When ZrNbSb (Pnma) is calculated with DFT (r2SCAN), the nearest neighbours (Nb–Sb) is 2.79 Å and the nearest neighbours (Zr–Sb) is 2.93 Å.
We ran DFT (r2SCAN) on Y4GaSe2S (P2/m, No. 10) and found that its nearest neighbours (Y–Ga) is 2.80 Å, its nearest neighbours (Y–S) is 2.83 Å and its nearest neighbours (Y–Se) is 2.92 Å.
When MgCl2·4H2O (Pbcn) is calculated with r2SCAN+rVV10, the nearest neighbours (O–H) is 0.97 Å, the nearest neighbours (Mg–O) is 2.04 Å and the nearest neighbours (H–Cl) is 2.18 Å.
We ran r2SCAN+U on Sr5Cr3O12F (P63) and found that its nearest neighbours (Cr–O) is 1.69 Å, its nearest neighbours (Sr–F) is 2.44 Å and its nearest neighbours (Sr–O) is 2.51 Å.
When GaZrSe (I4/mmm) is calculated with DFT (r2SCAN), the nearest neighbours (Ga–Ga) is 2.62 Å and the nearest neighbours (Zr–Se) is 2.79 Å.
We ran r2SCAN+U+rVV10 on KSrMnBr6 (P-31c) and found that its nearest neighbours (Mn–Br) is 2.59 Å, its nearest neighbours (Sr–Br) is 3.03 Å and its nearest neighbours (K–Br) is 3.22 Å.
We ran r2SCAN+rVV10 on LiAgPbCl6 (P-31c, No. 163) and found that its nearest neighbours (Li–Cl) is 2.54 Å, its nearest neighbours (Pb–Cl) is 2.57 Å and its nearest neighbours (Ag–Cl) is 2.69 Å.
When UIr3B2 (P6/mmm) is calculated with DFT (r2SCAN), the nearest neighbours (Ir–B) is 2.24 Å and the nearest neighbours (U–B) is 3.13 Å.
We ran DFT (r2SCAN) on Hf2Mn7 (C2/m, No. 12) and found that its nearest neighbours (Mn–Mn) is 2.47 Å and its nearest neighbours (Hf–Mn) is 2.91 Å.
When La2ZrIrAs2O2 (P-4m2, No. 115) is calculated with DFT (r2SCAN), the nearest neighbours (La–O) is 2.38 Å, the nearest neighbours (Ir–As) is 2.64 Å and the nearest neighbours (Zr–As) is 2.64 Å.
We ran DFT (r2SCAN) on CrNiRh2 (Pmmm, No. 47) and found that its nearest neighbours (Ni–Rh) is 2.60 Å and its nearest neighbours (Cr–Rh) is 2.61 Å.
When C14H15NO5 (P-1, No. 2) is calculated with r2SCAN+rVV10, the nearest neighbours (H–N) is 1.03 Å, the nearest neighbours (C–H) is 1.08 Å, the nearest neighbours (C–O) is 1.21 Å and the nearest neighbours (C–C) is 1.39 Å.
We ran r2SCAN+rVV10 on Rb2K2BeP2 (R-3m) and found that its nearest neighbours (Be–P) is 1.98 Å, its nearest neighbours (K–P) is 3.36 Å and its nearest neighbours (Rb–P) is 3.43 Å.
When C19H17NO2 (P-1, No. 2) is calculated with r2SCAN+rVV10, the nearest neighbours (C–H) is 1.08 Å, the nearest neighbours (C–O) is 1.21 Å, the nearest neighbours (C–C) is 1.33 Å and the nearest neighbours (C–N) is 1.39 Å.
We ran r2SCAN+rVV10 on Ba3TeO4Br2 (Amm2, No. 38) and found that its nearest neighbours (Te–O) is 1.99 Å, its nearest neighbours (Ba–O) is 2.56 Å and its nearest neighbours (Ba–Br) is 3.42 Å.
We ran r2SCAN+U on Li4Fe3AlO8 (R-3m, No. 166) and found that its nearest neighbours (Al–O) is 1.94 Å, its nearest neighbours (Fe–O) is 2.02 Å and its nearest neighbours (Li–O) is 2.12 Å.
We ran DFT (r2SCAN) on Ni5AlSb (P4/mmm) and found that its nearest neighbours (Ni–Al) is 2.47 Å, its nearest neighbours (Ni–Ni) is 2.47 Å and its nearest neighbours (Ni–Sb) is 2.53 Å.
We ran r2SCAN+rVV10 on RbPbSb (P63mc) and found that its nearest neighbours (Pb–Sb) is 3.00 Å and its nearest neighbours (Rb–Sb) is 3.59 Å.
We ran DFT (r2SCAN) on TiPd3Be2 (P4/mmm, No. 123) and found that its nearest neighbours (Pd–Be) is 2.42 Å and its nearest neighbours (Ti–Ti) is 2.79 Å.
When La3O2Se2 (C2/m, No. 12) is calculated with DFT (r2SCAN), the nearest neighbours (La–O) is 2.34 Å and the nearest neighbours (La–Se) is 2.99 Å.
When Ba2MoF7 (P1, No. 1) is calculated with r2SCAN+U, the nearest neighbours (Mo–F) is 2.02 Å and the nearest neighbours (Ba–F) is 2.62 Å.
We ran r2SCAN+U on K2NaPuCl6 (P21/c, No. 14) and found that its nearest neighbours (Pu–Cl) is 2.72 Å, its nearest neighbours (Na–Cl) is 2.78 Å and its nearest neighbours (K–Cl) is 3.13 Å.
We ran r2SCAN+rVV10 on Na(NH3)2NH2 (C2221) and found that its nearest neighbours (N–H) is 1.02 Å and its nearest neighbours (Na–N) is 2.43 Å.
When NaCl-type thallium monoiodide is calculated with r2SCAN+rVV10, the nearest neighbours (Tl–I) is 3.48 Å.
When C15 LuIr2 is calculated with DFT (r2SCAN), the nearest neighbours (Ir–Ir) is 2.64 Å and the nearest neighbours (Lu–Ir) is 3.09 Å.
We ran r2SCAN+rVV10 on Ag(C2H6N2S)(CN) (P-1, No. 2) and found that its nearest neighbours (N–H) is 1.02 Å, its nearest neighbours (C–H) is 1.09 Å, its nearest neighbours (C–N) is 1.17 Å, its nearest neighbours (C–S) is 1.73 Å and its nearest neighbours (Ag–C) is 2.11 Å.
We ran r2SCAN+rVV10 on CsLiZrSe3 (P21/m, No. 11) and found that its nearest neighbours (Li–Se) is 2.49 Å, its nearest neighbours (Zr–Se) is 2.60 Å and its nearest neighbours (Cs–Se) is 3.56 Å.
We ran DFT (r2SCAN) on V3FeAs4 (Pm, No. 6) and found that its nearest neighbours (Fe–As) is 2.45 Å and its nearest neighbours (V–As) is 2.46 Å.
We ran DFT (r2SCAN) on Ti9In2Ga (P4/mmm, No. 123) and found that its nearest neighbours (Ti–Ga) is 2.86 Å, its nearest neighbours (Ti–Ti) is 2.86 Å and its nearest neighbours (Ti–In) is 2.95 Å.
We ran DFT (r2SCAN) on V5W4Ru (P4/mmm) and found that its nearest neighbours (V–Ru) is 2.63 Å and its nearest neighbours (V–W) is 2.64 Å.
When CoRuF6 (R-3) is calculated with r2SCAN+U, the nearest neighbours (Ru–F) is 1.93 Å and the nearest neighbours (Co–F) is 2.03 Å.
We ran DFT (r2SCAN) on Ti4Nb3Pd (Pmmm, No. 47) and found that its nearest neighbours (Ti–Pd) is 2.73 Å and its nearest neighbours (Ti–Nb) is 2.79 Å.